Calculated properties

Task: estimate the r²SCAN+rVV10 result for a wurtzite Zn<sub>0.67</sub>Mg<sub>0.33</sub>O(0001) film sandwiched between two Ta(110) electrodes under short-circuit boundary conditions (8 cation planes thick, ordered alloy with zigzag chains of the rarer cation, bcc Ta strained to fit the film, single domain, planes counted from the interface that the polarization points away from) (remark: not checked against measurements; an interface reacted).
Answer: PDOS of cation plane 7 at the Fermi level 0.020 per eV per cation and PDOS of cation plane 8 at the Fermi level 0.059 per eV per cation

Task: estimate the r²SCAN+rVV10 result for an MFM capacitor at V = 0 (film: Pca21 ZrO<sub>2</sub> (001), both electrodes: Al (110)) (8 cation planes thick, fcc Al strained to fit the film, abrupt single-domain model, polarization counted from cubic fluorite, polarized from bottom to top, with one O moved from the film's outermost layer into the electrode at the top interface, one per 80 Å², neutral cell, planes counted from the interface that the polarization points away from) (remark: not checked against measurements; the electrode is strained by up to 6.5%; an electrode reconstructed).
Answer: PDOS of cation plane 7 at the Fermi level 0.031 per eV per cation and PDOS of cation plane 8 at the Fermi level 0.16 per eV per cation

Q: What does r²SCAN+rVV10 give for a shorted PbTiO<sub>3</sub>-based FeCAP (P4mm phase, (001) orientation) with Ag(001) electrodes (16-cation-plane film, TiO<sub>2</sub>-terminated at the bottom and PbO-terminated at the top, Ag (fcc) strained to the film in-plane lattice, sharp interfaces, single domain, polarization up toward the top electrode, plane numbering starting at the interface the polarization points away from) (remark: not checked against measurements; the electrode is strained by up to 5.0%)?
A: The PDOS of cation plane 7 at the Fermi level is 7.9e-06 per eV per cation, the PDOS of cation plane 8 at the Fermi level is 1.2e-05 per eV per cation, the PDOS of cation plane 9 at the Fermi level is 7.6e-06 per eV per cation, the PDOS of cation plane 10 at the Fermi level is 0.00011 per eV per cation, the PDOS of cation plane 11 at the Fermi level is 0.00017 per eV per cation and the PDOS of cation plane 12 at the Fermi level is 0.0011 per eV per cation.

Q: What does r²SCAN+rVV10 give for a metal–ferroelectric–metal stack (P4mm BaTiO<sub>3</sub> (001) film, VN (001) electrodes, short-circuited) (16 cation planes thick, ending in TiO2 below and BaO above, rock-salt VN strained to fit the film, abrupt single-domain model, polarized toward the top interface, planes counted from the interface that the polarization points away from) (remark: not checked against measurements)?
A: The PDOS of cation plane 7 at the Fermi level is 0.071 per eV per cation, the PDOS of cation plane 8 at the Fermi level is 0.00086 per eV per cation, the PDOS of cation plane 9 at the Fermi level is 0.061 per eV per cation, the PDOS of cation plane 10 at the Fermi level is 0.00077 per eV per cation, the PDOS of cation plane 11 at the Fermi level is 0.058 per eV per cation and the PDOS of cation plane 12 at the Fermi level is 0.00077 per eV per cation.

Q: What does r²SCAN+rVV10 give for a shorted capacitor of wurtzite Al0.67Sc0.33N (0001) between Ti-ended TiN(111) electrodes (8 cation planes thick, ordered alloy with zigzag chains of the rarer cation, rock-salt TiN strained to fit the film, abrupt single-domain model, with Ta in place of the metal of the electrode's first plane at its top interface, polarized toward the top interface, planes counted from the interface that the polarization points away from) (remark: not checked against measurements; the electrode is strained by up to 5.6%)?
A: The PDOS of cation plane 7 at the Fermi level is 0.0072 per eV per cation and the PDOS of cation plane 8 at the Fermi level is 0.023 per eV per cation.

Q: What does r²SCAN+rVV10 give for a shorted capacitor of wurtzite Al0.75Y0.25N (0001) between Ta-ended TaC(111) electrodes (8 cation planes thick, ordered alloy with zigzag chains of the rarer cation, rock-salt TaC strained to fit the film, abrupt single-domain model, planes counted from the interface that the polarization points away from) (remark: not checked against measurements; the electrode is strained by up to 6.2%)?
A: The PDOS of cation plane 7 at the Fermi level is 0.013 per eV per cation and the PDOS of cation plane 8 at the Fermi level is 0.076 per eV per cation.

Q: What does r²SCAN+rVV10 give for a shorted PbZr<sub>0.5</sub>Ti<sub>0.5</sub>O<sub>3</sub>-based FeCAP (P4mm phase, (001) orientation) with Rh(001) electrodes (17 cation planes thick, ending in (Zr,Ti)O2, ordered alloy, fcc Rh strained to fit the film, abrupt single-domain model, planes counted from the interface that the polarization points away from) (remark: not checked against measurements; the electrode is strained by up to 6.0%)?
A: The PDOS of cation plane 7 at the Fermi level is 3.7e-06 per eV per cation, the PDOS of cation plane 8 at the Fermi level is 5.5e-07 per eV per cation, the PDOS of cation plane 9 at the Fermi level is 5.9e-07 per eV per cation, the PDOS of cation plane 10 at the Fermi level is 1.6e-06 per eV per cation, the PDOS of cation plane 11 at the Fermi level is 8.2e-06 per eV per cation and the PDOS of cation plane 12 at the Fermi level is 2.2e-05 per eV per cation.

Q: What does r²SCAN+rVV10 give for a shorted capacitor of wurtzite Zn0.67Mg0.33O (0001) between Ti-ended TiC(111) electrodes (8 cation planes thick, ordered alloy with zigzag chains of the rarer cation, rock-salt TiC strained to fit the film, single domain, planes counted from the interface that the polarization points away from) (remark: not checked against measurements; the electrode is strained by up to 6.1%; an interface reacted)?
A: The PDOS of cation plane 7 at the Fermi level is 0.053 per eV per cation and the PDOS of cation plane 8 at the Fermi level is 0.070 per eV per cation.

Task: estimate the r²SCAN+rVV10 result for (0001)-oriented wurtzite-type AlN between Ru(0001) electrodes at zero bias (8 cation planes thick, hcp Ru strained to fit the film, abrupt single-domain model, with 2/3 N added for each outermost cation at its top interface, polarized toward the top interface, planes counted from the interface that the polarization points away from) (remark: not checked against measurements).
Answer: PDOS of cation plane 7 at the Fermi level 0.0014 per eV per cation and PDOS of cation plane 8 at the Fermi level 0.012 per eV per cation

Task: estimate the r²SCAN+rVV10 result for a shorted capacitor of wurtzite Al0.67Sc0.33N (0001) between Mo(110) electrodes (8 cation planes thick, ordered alloy with zigzag chains of the rarer cation, bcc Mo strained to fit the film, abrupt single-domain model, with 1 N removed and 1 O added for each outermost cation at its top interface, polarized toward the top interface, planes counted from the interface that the polarization points away from) (remark: not checked against measurements).
Answer: PDOS of cation plane 7 at the Fermi level 0.0041 per eV per cation and PDOS of cation plane 8 at the Fermi level 0.098 per eV per cation

Q: What does r²SCAN+rVV10 give for a shorted capacitor of wurtzite AlN (0001) between Cr(111) electrodes (8 cation planes thick, bcc Cr strained to fit the film, abrupt single-domain model, planes counted from the interface that the polarization points away from) (remark: not checked against measurements; an electrode reconstructed)?
A: The PDOS of cation plane 7 at the Fermi level is 0.0034 per eV per cation and the PDOS of cation plane 8 at the Fermi level is 0.017 per eV per cation.

Q: What does r²SCAN+rVV10 give for an MFM capacitor at V = 0 (film: Pca21 HfO<sub>2</sub> (001), both electrodes: W (110)) (8 cation planes thick, bcc W strained to fit the film, abrupt single-domain model, polarization counted from cubic fluorite, with 1/2 N added for each outermost cation at its top interface, polarized away from the top interface, planes counted from the interface that the polarization points away from) (remark: not checked against measurements)?
A: The PDOS of cation plane 7 at the Fermi level is 0.0085 per eV per cation and the PDOS of cation plane 8 at the Fermi level is 0.24 per eV per cation.